Calculated properties

Σ3 (112) symmetric tilt grain boundary about the [11̄0] axis in CsCl-type RuAl, with W substituting for Al, 2.29 solutes per nm² of boundary
functional: r2SCAN
minimum W-Ru internuclear distance: 2.55 Å
minimum W-Al internuclear distance: 3.01 Å
Bader charge of the W solute: 0.85 e
solute-induced expansion normal to the boundary (relative to the clean boundary): 0.06 Å

W at the (112̄1)[11̄00] symmetric tilt grain boundary in hcp Ru, substitutional at Ru site, 2.39 solute atoms/nm²
functional: r2SCAN
minimum W-Ru internuclear distance: 2.53 Å
Bader charge of the W solute: 0.92 e
solute-induced expansion normal to the boundary (relative to the clean boundary): 0.02 Å